When the reaction Hf(NMe2)4 → Hf(NMe2)3* + NMe2* (Hf(NMe2)4 = tetrakis(dimethylamido)hafnium) at a full inhibitor layer of butylphosphonic acid (bound by BuPO3H2 → PC4H10O3* + ½ H2; 5.9 per nm²), less one molecule per cell, on clean Mo(110) surface (1.54 nm² cell, gas at 10 Pa) is calculated with transition-state theory on optB88-vdW//r²SCAN+rVV10 (remark: not checked against measurements; a structure isn't fully relaxed; a surface atom is drawn up, over an unknown barrier; from a constrained structure, not a true saddle; the inhibitors move aside, over an unknown barrier; the reference layer relaxed to a lower form; with estimated vibrations), the decadic logarithm of the rate coefficient in s⁻¹ for reaction out of the adsorbed state at 250 °C is -80.4.